monoclinic Sb6S2Te7 (C2/m), P on the Te site (P_Te) (site 2 of 4), 1 out of 21 / r2SCAN / a-axis length 21.27 Å / unit-cell parameter b 4.197 Å / cell length c 14.18 Å / mean dopant–neighbour distance over the 6 closest atoms 2.976 Å / relative variation of the volume per atom -1.486 %
monoclinic SrZnSn2 (P21/m), Ga on the Zn site (Ga_Zn), doped with 12.5% gallium / r2SCAN / a-axis length 5.014 Å / unit-cell parameter b 4.574 Å / cell length c 9.913 Å / mean dopant–neighbour distance over the 5 closest atoms 2.810 Å / relative variation of the volume per atom 0.789 %